crystal; system; method; remark; result
gaseous Ta(OEt)3; name: triethoxotantalum; B2GP-PLYP-D3(BJ)//ωB97X-D3(BJ); "not checked against measurements; spin-contaminated; the ion is at best metastable"; "adiabatic electron affinity -0.53 eV; anion vertical detachment energy 0.40 eV"
gaseous Ta(CF3)Cl3; name: trichloro(trifluoromethyl)tantalum; ωB97M-V//ωB97X-D3(BJ); not checked against measurements; adiabatic electron affinity 2.34 eV
gaseous Mo(CO)6; name: hexacarbonylmolybdenum; B2GP-PLYP-D3(BJ)//ωB97X-D3(BJ); not checked against measurements; "adiabatic electron affinity 0.37 eV; anion vertical detachment energy 1.24 eV"
gaseous SeF6; name: selenium hexafluoride; ωB97M-V//ωB97X-D3(BJ); unsure, as CCSD(T) disagrees; adiabatic electron affinity 3.36 eV
gaseous InBr2(C2H4); name: dibromo(ethylene)indium; ωB97M-V//ωB97X-D3(BJ); not checked against measurements; adiabatic electron affinity 3.11 eV
gaseous LaCl2(SMe2); name: dichloro(dimethyl sulfide)lanthanum; ωB97M-V//ωB97X-D3(BJ); "not checked against measurements; a ground state's spin is unsure"; adiabatic electron affinity 0.76 eV
gaseous c-Si6H12; name: cyclohexasilane; PBE0-D3(BJ)//ωB97X-D3(BJ); this method's mean absolute error is over its lab check's limit; adiabatic electron affinity 0.30 eV
gaseous MoF2(NH2); name: amidodifluoromolybdenum; r2SCAN-D4//ωB97X-D3(BJ); "not checked against measurements; a ground state's spin is unsure"; "adiabatic electron affinity 0.65 eV; anion vertical detachment energy 0.68 eV"
gaseous Rh(NH2)(OAc); name: (acetato)(amido)rhodium; ωB97M-V//ωB97X-D3(BJ); not checked against measurements; adiabatic electron affinity (the anion is rearranged) 1.64 eV
gaseous GaMe(PH3); name: methyl(phosphine)gallium; PBE0-D3(BJ)//ωB97X-D3(BJ); "not checked against measurements; a structure keeps a stray imaginary mode; more diffuse functions might bind the anion more; the ion is at best metastable"; "adiabatic electron affinity 0.09 eV; anion vertical detachment energy 0.21 eV"
gaseous SiH(CF3); name: hydrido(trifluoromethyl)silicon; B2GP-PLYP-D3(BJ)//ωB97X-D3(BJ); -; adiabatic electron affinity 1.72 eV
gaseous AgI; name: silver monoiodide; CCSD(T)//ωB97X-D3(BJ); not checked against measurements; adiabatic electron affinity 1.58 eV
gaseous AsCl(NEtMe); name: chloro(ethylmethylamido)arsenic; ωB97M-V//ωB97X-D3(BJ); not checked against measurements; adiabatic electron affinity 1.45 eV
gaseous Ru(CO)4(PH3); name: tetracarbonyl(phosphine)ruthenium; r2SCAN-D4//ωB97X-D3(BJ); "not checked against measurements; the ion is at best metastable"; "adiabatic electron affinity 0.69 eV; anion vertical detachment energy 1.84 eV"
gaseous Fe(C4H6); name: (butadiene)iron; PBE0-D3(BJ)//ωB97X-D3(BJ); "not checked against measurements; a ground state's spin is unsure"; "adiabatic electron affinity 0.48 eV; anion vertical detachment energy 0.54 eV"
gaseous YCl2(AsH3); name: (arsine)dichloroyttrium; ωB97M-V//ωB97X-D3(BJ); "not checked against measurements; a ground state's spin is unsure"; adiabatic electron affinity 1.34 eV
gaseous SiF2Br2; name: dibromodifluorosilane; B2GP-PLYP-D3(BJ)//ωB97X-D3(BJ); not checked against measurements; "adiabatic electron affinity 0.86 eV; anion vertical detachment energy 2.82 eV"
gaseous TeO2Cl; name: chlorodioxotellurium; PBE0-D3(BJ)//ωB97X-D3(BJ); this method's mean absolute error is over its lab check's limit; adiabatic electron affinity 4.33 eV
gaseous SiHMe2Cl; name: chlorodimethylsilane; CCSD(T)//ωB97X-D3(BJ); the ion is at best metastable; adiabatic electron affinity -0.79 eV
gaseous GaMe2Et; name: ethyldimethylgallium; ωB97M-V//ωB97X-D3(BJ); "not checked against measurements; the ion is at best metastable"; "adiabatic electron affinity -0.17 eV; anion vertical detachment energy 0.61 eV"
gaseous CH3PO2OH; -; ωB97M-V//ωB97X-D3(BJ); not checked against measurements; adiabatic electron affinity 3.96 eV
gaseous As; name: arsenic atom; ωB97M-V//ωB97X-D3(BJ); not checked against measurements; adiabatic electron affinity 0.80 eV
gaseous BCl2(OSiH3); name: dichloro(siloxy)borane; CCSD(T)//ωB97X-D3(BJ); "not checked against measurements; the ion is at best metastable"; "adiabatic electron affinity -0.01 eV; anion vertical detachment energy 1.66 eV"
gaseous Ga(vinyl); name: vinylgallium; r2SCAN-D4//ωB97X-D3(BJ); "not checked against measurements; more diffuse functions might bind the anion more; the ion is at best metastable"; "adiabatic electron affinity 0.28 eV; anion vertical detachment energy 0.30 eV"